Relaxed structures from a DFT study of O on S's site at the intrinsic stacking fault on (111) in ZnS (F-43m)

They can include metastable forms and reference structures, such as a clean host or a free molecule. Learned potentials proposed many of the starting structures, and made any amorphous part.

A guest at one site (OS95Zn96), relaxed in r2SCAN:
192
Lattice="11.4345 -6.6017 0 0 13.2034 0 0 0 24.9151" pbc="T T T"
S 5.728 -3.307 2.333
S 9.532 -3.301 2.334
S 0 0 2.336
S 3.81 -0.003 2.334
S 7.623 0 2.321
S 1.903 3.3 2.334
S 5.707 3.295 2.333
S 9.528 3.303 2.334
S 0 6.613 2.333
S 3.812 6.601 2.321
S 7.625 6.599 2.334
S 1.907 9.905 2.334
Zn 7.633 -4.407 3.127
Zn 1.904 -1.099 3.122
Zn 5.721 -1.103 3.104
Zn 9.53 -1.097 3.104
Zn 0 2.198 3.122
Zn 3.802 2.195 3.127
Zn 7.62 2.199 3.104
Zn 1.905 5.505 3.104
Zn 5.715 5.498 3.104
Zn 9.531 5.502 3.122
Zn 0 8.813 3.127
Zn 3.816 8.801 3.104
S 5.724 -1.105 5.439
S 9.53 -1.093 5.439
S 7.616 2.197 5.44
S 1.905 5.509 5.44
S 5.712 5.496 5.439
S 3.819 8.799 5.439
S 7.645 -4.414 5.469
S 1.905 -1.1 5.462
S 0 2.199 5.461
S 3.79 2.188 5.469
S 9.53 5.502 5.462
S 0 8.827 5.469
Zn 3.818 -2.204 6.217
Zn 7.631 -2.203 6.221
Zn 5.712 1.095 6.221
Zn 9.527 1.108 6.221
Zn 0 4.408 6.217
Zn 3.804 4.399 6.221
Zn 7.617 4.397 6.217
Zn 1.908 7.709 6.221
Zn 5.723 7.697 6.221
Zn 9.553 -5.515 6.279
Zn 1.882 1.086 6.279
Zn 0 11.03 6.279
S 3.82 -2.206 8.548
S 0 4.41 8.548
S 7.615 4.396 8.548
S 9.572 -5.527 8.63
S 7.634 -2.202 8.557
S 1.863 1.075 8.63
S 5.711 1.091 8.557
S 9.525 1.11 8.557
S 3.801 4.4 8.557
S 1.91 7.711 8.557
S 5.724 7.693 8.557
S 0 11.052 8.63
Zn 5.726 -3.306 9.328
Zn 9.538 -3.302 9.339
Zn 3.807 -0.008 9.339
Zn 7.623 0 9.343
Zn 1.897 3.3 9.339
Zn 5.709 3.296 9.328
Zn 9.525 3.308 9.339
Zn 0 6.611 9.328
Zn 3.812 6.601 9.343
Zn 7.628 6.594 9.339
Zn 1.91 9.91 9.339
Zn 0 0 9.624
S 9.574 -3.367 11.672
S 5.732 -3.31 11.664
O 0 0 11.675
S 3.732 -0.006 11.671
S 7.623 0 11.681
S 1.862 3.235 11.671
S 5.703 3.292 11.664
S 9.564 3.372 11.672
S 0 6.618 11.664
S 3.812 6.601 11.681
S 7.703 6.596 11.671
S 1.871 9.974 11.671
Zn 9.757 -5.633 12.356
Zn 3.824 -2.208 12.439
Zn 7.659 -2.231 12.442
Zn 1.679 0.969 12.357
Zn 5.673 1.084 12.442
Zn 9.538 1.146 12.442
Zn 0 4.414 12.439
Zn 3.776 4.37 12.442
Zn 7.611 4.394 12.439
Zn 1.898 7.748 12.442
Zn 5.762 7.686 12.442
Zn 0 11.265 12.356
S 9.57 -5.525 14.719
S 1.866 1.076 14.719
S 0 11.049 14.719
S 3.821 -2.206 14.776
S 7.635 -2.208 14.779
S 5.706 1.093 14.779
S 9.53 1.113 14.779
S 0.001 4.411 14.776
S 3.801 4.394 14.779
S 7.615 4.395 14.777
S 1.906 7.715 14.779
S 5.73 7.695 14.779
Zn 9.542 -3.326 15.531
Zn 3.784 0 15.531
Zn 1.893 3.276 15.531
Zn 9.544 3.324 15.531
Zn 7.651 6.602 15.531
Zn 1.891 9.926 15.532
Zn 5.726 -3.306 15.558
Zn 0 -0.001 15.603
Zn 7.623 -0.001 15.55
Zn 5.71 3.296 15.558
Zn 0 6.61 15.558
Zn 3.812 6.601 15.55
S 5.718 -3.301 17.892
S 9.531 -3.31 17.875
S 0.001 0 17.919
S 3.803 0.002 17.875
S 7.624 0 17.887
S 1.904 3.292 17.875
S 5.718 3.3 17.892
S 9.536 3.307 17.875
S 0.001 6.601 17.892
S 3.812 6.601 17.887
S 7.632 6.604 17.875
S 1.9 9.908 17.875
Zn 7.626 -4.403 18.667
Zn 1.912 -1.104 18.679
Zn 5.712 -1.096 18.662
Zn 9.528 -1.108 18.662
Zn 0.001 2.207 18.679
Zn 3.81 2.199 18.667
Zn 7.63 2.203 18.662
Zn 1.907 5.494 18.662
Zn 5.724 5.505 18.662
Zn 9.524 5.498 18.679
Zn 0.001 8.805 18.667
Zn 3.805 8.805 18.662
S 7.625 -4.402 21.004
S 1.909 -1.102 21.014
S 5.716 -1.1 21.002
S 9.53 -1.102 21.002
S 0.001 2.203 21.014
S 3.811 2.199 21.004
S 7.625 2.201 21.002
S 1.906 5.499 21.002
S 5.719 5.502 21.002
S 9.527 5.5 21.014
S 0.001 8.803 21.004
S 3.811 8.803 21.002
Zn 9.529 -5.501 21.792
Zn 3.815 -2.203 21.793
Zn 7.623 -2.201 21.784
Zn 1.907 1.1 21.792
Zn 5.718 1.1 21.784
Zn 9.529 1.099 21.784
Zn 0.001 4.404 21.792
Zn 3.813 4.401 21.784
Zn 7.621 4.399 21.793
Zn 1.906 7.701 21.784
Zn 5.717 7.702 21.784
Zn 0.001 11.002 21.792
S 9.53 -5.502 24.13
S 3.815 -2.203 24.13
S 7.625 -2.202 24.122
S 1.906 1.1 24.13
S 5.716 1.099 24.122
S 9.529 1.102 24.122
S 0.001 4.405 24.13
S 3.81 4.4 24.122
S 7.62 4.399 24.13
S 1.906 7.704 24.122
S 5.72 7.701 24.122
S 0.001 11.003 24.13
Zn 5.723 -3.304 24.909
Zn 9.53 -3.301 24.91
Zn 0.001 0 24.912
Zn 3.812 -0.001 24.91
Zn 7.624 0 24.9
Zn 1.906 3.301 24.911
Zn 5.713 3.298 24.909
Zn 9.529 3.301 24.911
Zn 0.001 6.607 24.909
Zn 3.812 6.601 24.9
Zn 7.624 6.601 24.911
Zn 1.907 9.903 24.911

A guest at one site (OS95Zn96), relaxed in r2SCAN:
192
Lattice="11.4345 -6.6017 0 0 13.2034 0 0 0 24.9151" pbc="T T T"
S 5.719 -3.301 2.325
S 9.529 -3.301 2.319
S 0 0 2.322
S 3.812 0 2.322
S 7.624 -0.001 2.325
S 1.906 3.301 2.322
S 5.718 3.301 2.319
S 9.528 3.301 2.325
S 0.001 6.603 2.325
S 3.811 6.603 2.325
S 7.623 6.6 2.325
S 1.906 9.902 2.319
Zn 7.626 -4.402 3.106
Zn 1.906 -1.101 3.104
Zn 5.717 -1.1 3.105
Zn 9.531 -1.102 3.106
Zn 0 2.201 3.104
Zn 3.812 2.201 3.104
Zn 7.621 2.2 3.106
Zn 1.906 5.501 3.105
Zn 5.716 5.5 3.106
Zn 9.53 5.502 3.105
Zn 0.001 8.805 3.106
Zn 3.812 8.805 3.106
S 7.628 -4.405 5.444
S 1.906 -1.099 5.443
S 5.718 -1.1 5.443
S 9.535 -1.103 5.444
S 0.001 2.2 5.443
S 3.811 2.2 5.443
S 7.618 2.197 5.444
S 1.906 5.502 5.443
S 5.712 5.499 5.444
S 9.529 5.501 5.443
S 0 8.808 5.444
S 3.812 8.808 5.444
Zn 9.535 -5.505 6.232
Zn 3.812 -2.194 6.232
Zn 7.625 -2.201 6.219
Zn 1.906 1.1 6.226
Zn 5.712 1.097 6.232
Zn 9.529 1.1 6.219
Zn 0.006 4.398 6.232
Zn 3.806 4.398 6.232
Zn 7.622 4.4 6.219
Zn 1.906 7.704 6.219
Zn 5.718 7.702 6.219
Zn 0 11.01 6.232
S 9.543 -5.508 8.572
S 3.81 -2.185 8.572
S 7.622 -2.2 8.554
S 1.906 1.1 8.565
S 5.703 1.094 8.572
S 9.529 1.1 8.555
S 0.013 4.392 8.572
S 3.799 4.392 8.572
S 7.624 4.402 8.554
S 1.906 7.701 8.554
S 5.717 7.702 8.555
S 0.002 11.018 8.572
Zn 5.714 -3.299 9.339
Zn 9.528 -3.3 9.336
Zn 7.62 0.002 9.339
Zn 5.719 3.301 9.336
Zn 9.532 3.302 9.339
Zn 0 6.598 9.339
Zn 3.812 6.598 9.339
Zn 7.626 6.604 9.339
Zn 1.906 9.901 9.336
Zn 0.021 0.012 9.392
Zn 3.791 0.012 9.392
Zn 1.906 3.277 9.392
S 9.521 -3.296 11.671
S 0.041 0.024 11.746
S 3.77 0.024 11.747
S 7.617 0.006 11.678
S 11.433 -0.008 11.678
S 1.906 3.253 11.747
S 5.725 3.305 11.671
S 9.537 3.303 11.678
S 3.814 6.593 11.678
S 7.629 6.608 11.678
S 1.906 9.894 11.671
S 5.709 9.905 11.678
Zn 9.533 -5.494 12.461
Zn 7.617 -2.197 12.455
Zn 11.43 -2.208 12.461
Zn 5.714 1.108 12.462
Zn 9.529 1.1 12.463
Zn 3.816 4.394 12.461
Zn 7.63 4.405 12.455
Zn 1.906 7.695 12.455
Zn 5.717 7.702 12.463
Zn 0.009 11.002 12.461
Zn 3.803 11.002 12.461
Zn 1.906 1.1 12.734
S 9.608 -5.494 14.793
S 7.609 -2.192 14.792
S 3.766 -2.136 14.793
O 1.906 1.1 14.784
S 5.639 1.107 14.793
S 9.529 1.1 14.799
S 0.034 4.329 14.793
S 3.778 4.329 14.793
S 7.637 4.409 14.792
S 1.906 7.685 14.792
S 5.717 7.702 14.799
S 0.046 11.067 14.793
Zn 0.228 0.132 15.464
Zn 3.583 0.132 15.464
Zn 1.906 3.037 15.464
Zn 5.679 -3.272 15.558
Zn 9.518 -3.295 15.564
Zn 7.58 0.019 15.558
Zn 5.728 3.307 15.564
Zn 9.567 3.329 15.558
Zn 0.006 6.554 15.558
Zn 3.806 6.554 15.558
Zn 7.667 6.62 15.558
Zn 1.906 9.89 15.564
S 0.042 0.024 17.822
S 3.77 0.024 17.822
S 1.906 3.252 17.822
S 9.525 -3.299 17.899
S 7.611 0.01 17.891
S 11.432 -0.016 17.891
S 5.721 3.303 17.899
S 9.544 3.306 17.891
S 3.814 6.586 17.891
S 7.635 6.612 17.891
S 1.906 9.898 17.899
S 5.703 9.908 17.891
Zn 5.681 -1.079 18.627
Zn 1.906 5.459 18.627
Zn 9.566 5.523 18.627
Zn 7.615 -4.39 18.671
Zn 1.906 -1.095 18.666
Zn 9.516 -1.099 18.671
Zn 0.005 2.198 18.666
Zn 3.807 2.198 18.666
Zn 7.631 2.211 18.671
Zn 5.731 5.503 18.671
Zn 0.006 8.79 18.671
Zn 3.806 8.79 18.671
S 7.619 -4.397 21.006
S 1.906 -1.099 20.998
S 5.703 -1.092 20.975
S 9.523 -1.098 21.007
S 0.001 2.2 20.998
S 3.811 2.2 20.998
S 7.628 2.205 21.006
S 1.906 5.485 20.975
S 5.723 5.503 21.006
S 9.544 5.51 20.975
S 0.001 8.796 21.006
S 3.811 8.796 21.006
Zn 9.528 -5.5 21.778
Zn 3.811 -2.202 21.778
Zn 7.608 -2.192 21.773
Zn 1.906 1.1 21.782
Zn 5.718 1.101 21.778
Zn 9.529 1.1 21.789
Zn -0.001 4.401 21.778
Zn 3.813 4.401 21.778
Zn 7.638 4.41 21.773
Zn 1.906 7.685 21.773
Zn 5.718 7.702 21.789
Zn 0.001 11.002 21.778
S 9.529 -5.502 24.116
S 3.812 -2.201 24.116
S 7.618 -2.198 24.114
S 1.906 1.1 24.119
S 5.718 1.1 24.116
S 9.529 1.1 24.125
S 0 4.401 24.116
S 3.812 4.401 24.116
S 7.628 4.404 24.114
S 1.906 7.696 24.114
S 5.718 7.702 24.125
S 0 11.003 24.116
Zn 5.717 -3.3 24.903
Zn 9.526 -3.299 24.895
Zn 0 0 24.9
Zn 3.812 0 24.9
Zn 7.622 0 24.903
Zn 1.906 3.301 24.9
Zn 5.721 3.303 24.895
Zn 9.53 3.302 24.903
Zn 0.001 6.601 24.903
Zn 3.811 6.601 24.903
Zn 7.625 6.602 24.903
Zn 1.906 9.899 24.895

A guest at one site (OS95Zn96), relaxed in r2SCAN:
192
Lattice="11.4345 -6.6017 0 0 13.2034 0 0 0 24.9151" pbc="T T T"
Zn 9.538 -3.306 0.015
Zn 0.002 0.001 0.007
Zn 3.81 0.001 0.007
Zn 1.906 3.299 0.007
Zn 5.708 3.296 0.015
Zn 1.906 9.914 0.015
S 5.723 -3.303 2.329
S 0.002 0.001 2.346
S 3.81 0.001 2.346
S 7.628 -0.004 2.329
S 1.906 3.299 2.346
S 9.523 3.299 2.329
S 0.002 6.608 2.329
S 3.81 6.608 2.329
S 7.619 6.598 2.329
S 9.55 -3.313 2.356
S 5.696 3.289 2.356
S 1.906 9.928 2.356
Zn 7.628 -4.405 3.11
Zn 5.721 -1.102 3.108
Zn 9.535 -1.102 3.11
Zn 7.618 2.197 3.11
Zn 1.906 5.506 3.108
Zn 5.711 5.499 3.11
Zn 9.525 5.499 3.108
Zn -0.001 8.809 3.11
Zn 3.813 8.809 3.11
Zn 1.906 -1.072 3.163
Zn 0.024 2.187 3.163
Zn 3.788 2.187 3.163
S 5.717 -1.1 5.44
S 9.535 -1.101 5.446
S 7.619 2.196 5.446
S 11.433 2.207 5.446
S 1.906 5.501 5.44
S 5.711 5.5 5.446
S 9.53 5.502 5.44
S 3.814 8.808 5.446
S 7.627 8.798 5.446
S 1.906 -1.047 5.513
S 0.046 2.175 5.513
S 3.766 2.174 5.513
Zn 9.535 -5.498 6.222
Zn 3.806 -2.197 6.222
Zn 7.623 -2.2 6.211
Zn 5.712 1.104 6.222
Zn 9.529 1.101 6.227
Zn 0.001 4.395 6.222
Zn 3.812 4.395 6.222
Zn 7.624 4.402 6.211
Zn 1.906 7.701 6.211
Zn 5.718 7.702 6.227
Zn 0.006 11.007 6.222
Zn 1.906 1.101 6.509
S 7.613 -2.195 8.544
S 7.633 4.407 8.544
S 1.906 7.691 8.544
S 9.609 -5.503 8.551
S 3.773 -2.131 8.551
O 1.906 1.101 8.559
S 5.638 1.099 8.551
S 9.529 1.1 8.561
S 0.041 4.333 8.551
S 3.771 4.333 8.551
S 5.718 7.702 8.561
S 0.039 11.073 8.551
Zn 0.229 0.132 9.241
Zn 3.584 0.132 9.242
Zn 1.906 3.038 9.241
Zn 5.685 -3.27 9.321
Zn 9.524 -3.298 9.312
Zn 7.581 0.013 9.321
Zn 5.723 3.304 9.312
Zn 9.561 3.332 9.321
Zn 0.011 6.559 9.321
Zn 3.802 6.559 9.321
Zn 7.666 6.615 9.321
Zn 1.906 9.897 9.312
S 0.041 0.024 11.601
S 3.771 0.024 11.602
S 1.906 3.254 11.601
S 5.707 -3.294 11.658
S 9.522 -3.297 11.652
S 7.613 0.006 11.658
S 5.724 3.305 11.652
S 9.539 3.308 11.658
S 0.001 6.59 11.658
S 3.811 6.59 11.658
S 7.634 6.607 11.658
S 1.906 9.895 11.652
Zn 9.556 -5.503 12.415
Zn 3.8 -2.177 12.415
Zn 7.618 -2.197 12.44
Zn 5.691 1.099 12.415
Zn 9.529 1.1 12.435
Zn 0.015 4.379 12.415
Zn 3.797 4.379 12.415
Zn 7.629 4.405 12.44
Zn 1.906 7.696 12.44
Zn 5.717 7.702 12.435
Zn 0.012 11.027 12.415
Zn 1.906 1.101 12.491
S 9.537 -5.505 14.762
S 3.811 -2.192 14.762
S 7.625 -2.201 14.778
S 1.906 1.1 14.809
S 5.71 1.096 14.762
S 9.529 1.1 14.776
S 0.008 4.397 14.762
S 3.804 4.397 14.762
S 7.621 4.4 14.778
S 1.906 7.704 14.778
S 5.717 7.702 14.776
S 0.001 11.012 14.762
Zn 9.536 -3.305 15.548
Zn 5.711 3.297 15.548
Zn 1.906 9.911 15.548
Zn 5.714 -3.298 15.553
Zn 3.817 -0.003 15.57
Zn 7.619 0.002 15.553
Zn 1.906 3.307 15.57
Zn 9.533 3.304 15.553
Zn 0.001 6.597 15.553
Zn 3.811 6.597 15.553
Zn 7.628 6.604 15.553
Zn 11.429 6.599 15.57
S 5.717 -3.3 17.891
S 9.531 -3.302 17.887
S 3.814 -0.001 17.904
S 7.622 0 17.891
S 1.906 3.304 17.904
S 5.715 3.3 17.887
S 9.53 3.302 17.891
S 0.001 6.601 17.891
S 3.811 6.601 17.891
S 7.624 6.602 17.891
S 11.432 6.601 17.904
S 1.906 9.905 17.887
Zn 7.624 -4.4 18.671
Zn 11.433 -4.4 18.68
Zn 5.721 -1.102 18.682
Zn 9.529 -1.101 18.671
Zn 3.813 2.202 18.68
Zn 7.622 2.201 18.671
Zn 1.906 5.506 18.682
Zn 5.718 5.501 18.671
Zn 9.526 5.5 18.682
Zn 0.001 8.803 18.671
Zn 3.811 8.803 18.671
Zn 1.906 12.102 18.68
S 7.625 -4.402 21.01
S 1.906 -1.1 21.017
S 5.721 -1.102 21.019
S 9.531 -1.101 21.01
S 0 2.201 21.017
S 3.812 2.201 21.017
S 7.621 2.2 21.01
S 1.906 5.505 21.019
S 5.716 5.5 21.01
S 9.526 5.5 21.019
S 0.001 8.805 21.01
S 3.811 8.805 21.01
Zn 9.529 -5.502 21.799
Zn 3.812 -2.2 21.799
Zn 7.628 -2.203 21.798
Zn 1.906 1.1 21.799
Zn 5.718 1.1 21.799
Zn 9.529 1.1 21.788
Zn 0.001 4.402 21.799
Zn 3.811 4.402 21.799
Zn 7.618 4.398 21.798
Zn 1.906 7.708 21.798
Zn 5.717 7.702 21.788
Zn 0 11.003 21.799
S 9.53 -5.503 24.137
S 3.813 -2.198 24.137
S 7.633 -2.206 24.136
S 1.906 1.1 24.137
S 5.716 1.099 24.137
S 9.529 1.1 24.125
S 0.002 4.401 24.137
S 3.809 4.401 24.137
S 7.613 4.396 24.136
S 1.906 7.714 24.136
S 5.717 7.702 24.125
S -0.001 11.005 24.137
Zn 5.721 -3.302 24.908
Zn 7.626 -0.002 24.908
Zn 9.525 3.3 24.908
Zn 0.001 6.605 24.908
Zn 3.811 6.605 24.908
Zn 7.621 6.599 24.908

A guest at one site (OS95Zn96), relaxed in r2SCAN:
192
Lattice="11.4345 -6.6017 0 0 13.2034 0 0 0 24.9151" pbc="T T T"
S 5.713 -3.298 2.311
S 9.529 -3.301 2.314
S 0.001 0 2.317
S 3.812 0 2.314
S 7.624 0 2.323
S 1.906 3.301 2.314
S 5.723 3.304 2.311
S 9.529 3.301 2.314
S 0.001 6.596 2.311
S 3.812 6.602 2.323
S 7.623 6.602 2.314
S 1.907 9.902 2.314
Zn 7.62 -4.399 3.092
Zn 1.907 -1.101 3.097
Zn 5.716 -1.1 3.101
Zn 9.53 -1.102 3.101
Zn 0.001 2.201 3.097
Zn 3.815 2.202 3.092
Zn 7.624 2.202 3.101
Zn 1.906 5.5 3.101
Zn 5.719 5.501 3.101
Zn 9.529 5.501 3.097
Zn 0.001 8.798 3.091
Zn 3.811 8.804 3.101
S 7.623 -4.401 5.431
S 1.907 -1.101 5.434
S 5.717 -1.102 5.438
S 9.531 -1.1 5.438
S 0.001 2.201 5.434
S 3.813 2.201 5.431
S 7.623 2.202 5.438
S 1.905 5.502 5.438
S 5.718 5.5 5.438
S 9.529 5.501 5.434
S 0.001 8.802 5.431
S 3.813 8.803 5.438
Zn 9.528 -5.501 6.214
Zn 3.811 -2.2 6.222
Zn 7.625 -2.202 6.218
Zn 1.907 1.101 6.214
Zn 5.716 1.1 6.218
Zn 9.53 1.102 6.218
Zn 0.001 4.4 6.222
Zn 3.811 4.4 6.218
Zn 7.625 4.402 6.222
Zn 1.906 7.704 6.218
Zn 5.72 7.701 6.218
Zn 0.001 11.002 6.214
S 9.53 -5.502 8.552
S 3.809 -2.199 8.56
S 7.627 -2.203 8.555
S 1.905 1.1 8.552
S 5.714 1.099 8.555
S 9.53 1.104 8.555
S 0.001 4.398 8.56
S 3.809 4.399 8.555
S 7.626 4.403 8.56
S 1.906 7.706 8.555
S 5.721 7.7 8.555
S 0.001 11.004 8.552
Zn 5.718 -3.301 9.337
Zn 9.53 -3.307 9.349
Zn 0.001 0 9.339
Zn 3.807 0.003 9.349
Zn 7.624 0 9.335
Zn 1.906 3.295 9.349
Zn 5.718 3.301 9.337
Zn 9.534 3.304 9.349
Zn 0.001 6.601 9.337
Zn 3.812 6.602 9.335
Zn 7.629 6.604 9.349
Zn 1.901 9.906 9.349
S 5.716 -3.3 11.676
S 9.53 -3.316 11.693
S 0.001 0 11.681
S 3.799 0.007 11.693
S 7.624 0 11.676
S 1.906 3.286 11.693
S 5.719 3.302 11.676
S 9.542 3.309 11.693
S 0.001 6.6 11.676
S 3.812 6.602 11.676
S 7.637 6.608 11.693
S 1.894 9.91 11.692
Zn 9.55 -5.514 12.51
Zn 3.811 -2.2 12.462
Zn 7.625 -2.202 12.461
Zn 1.885 1.088 12.51
Zn 5.716 1.099 12.461
Zn 9.53 1.102 12.461
Zn 0.001 4.399 12.462
Zn 3.81 4.4 12.461
Zn 7.625 4.402 12.462
Zn 1.906 7.704 12.461
Zn 5.72 7.701 12.461
Zn 0.001 11.027 12.51
S 3.811 -2.2 14.798
S 7.627 -2.203 14.799
S 5.714 1.098 14.8
S 9.53 1.104 14.799
S 0.001 4.399 14.798
S 3.809 4.399 14.799
S 7.625 4.402 14.798
S 1.906 7.706 14.799
S 5.721 7.7 14.8
S 9.574 -5.527 14.862
S 1.862 1.074 14.862
S 0.001 11.054 14.862
Zn 5.716 -3.3 15.571
Zn 9.528 -3.308 15.577
Zn 3.807 0.004 15.577
Zn 7.624 0 15.58
Zn 1.908 3.294 15.577
Zn 5.72 3.302 15.571
Zn 9.536 3.302 15.577
Zn 0.001 6.599 15.571
Zn 3.812 6.601 15.58
Zn 7.629 6.606 15.577
Zn 1.9 9.904 15.577
Zn 0.001 -0.001 15.852
S 9.568 -3.37 17.905
S 5.708 -3.295 17.904
O 0.001 -0.001 17.901
S 3.734 0.001 17.905
S 7.624 0 17.913
S 1.868 3.232 17.905
S 5.728 3.306 17.904
S 9.57 3.368 17.905
S 0.001 6.589 17.904
S 3.812 6.601 17.913
S 7.703 6.602 17.905
S 1.866 9.97 17.905
Zn 1.678 -0.969 18.582
Zn 0.001 1.936 18.582
Zn 9.758 5.633 18.582
Zn 7.619 -4.399 18.671
Zn 5.675 -1.085 18.671
Zn 9.537 -1.146 18.671
Zn 3.817 2.203 18.671
Zn 7.659 2.229 18.671
Zn 1.899 5.456 18.671
Zn 5.761 5.517 18.671
Zn 0.001 8.796 18.671
Zn 3.777 8.831 18.671
S 1.864 -1.076 20.938
S 0.001 2.152 20.938
S 9.571 5.525 20.938
S 7.621 -4.4 21.008
S 5.706 -1.091 21.004
S 9.527 -1.115 21.004
S 3.815 2.202 21.008
S 7.638 2.206 21.004
S 1.909 5.486 21.004
S 5.73 5.511 21.004
S 0.001 8.799 21.008
S 3.798 8.807 21.004
Zn 3.777 -2.18 21.74
Zn 0.001 4.36 21.74
Zn 7.659 4.421 21.74
Zn 9.533 -5.504 21.78
Zn 7.611 -2.2 21.783
Zn 1.902 1.098 21.78
Zn 5.725 1.111 21.783
Zn 9.535 1.089 21.783
Zn 3.825 4.401 21.783
Zn 1.901 7.691 21.783
Zn 5.711 7.712 21.783
Zn 0.001 11.007 21.78
S 9.53 -5.502 24.112
S 3.798 -2.192 24.088
S 7.618 -2.199 24.118
S 1.906 1.1 24.112
S 5.722 1.104 24.118
S 9.531 1.094 24.118
S 0.001 4.384 24.088
S 3.818 4.403 24.118
S 7.638 4.409 24.088
S 1.905 7.696 24.118
S 5.714 7.706 24.118
S 0.001 11.003 24.112
Zn 5.703 -3.293 24.886
Zn 9.528 -3.3 24.891
Zn 0.001 0 24.895
Zn 3.813 0.001 24.891
Zn 7.624 0 24.902
Zn 1.908 3.301 24.891
Zn 5.733 3.309 24.886
Zn 9.529 3.299 24.891
Zn 0.001 6.585 24.886
Zn 3.812 6.602 24.902
Zn 7.622 6.602 24.891
Zn 1.906 9.901 24.891
